First-principles data

Co (Fm-3m, no. 225), adsorbed atomic N on the (111) surface, unreconstructed stepped (332) surface, 11.3 Å wide terraces, close-packed B steps with triangular microfacets, N adsorbed in hcp hollows at the step every 7.3 Å, each bound to 1 edge Co and 2 terrace Co / GGA-PBEsol / height above the unrelaxed step edge: 0.93 Å / offset from the unrelaxed step edge towards the lower terrace: -1.36 Å / shortest N-Co distance: 1.74 Å